DFT results

Calculations on gaseous [In(iBu)3]2 with PBE0-D3(BJ) yield a dipole moment of the molecule, μ of 0.36 D, a HOMO level of -6.35 eV, a calculated E$_{gap}$ (HOMO-LUMO) of 5.57 eV, a zero-point energy (ZPE) of 1907.1 kJ mol⁻¹, a S⦵(298 K) of 992 J/(mol K) and a wavenumber of the strongest IR-active mode in the harmonic approximation of 3112 cm-1.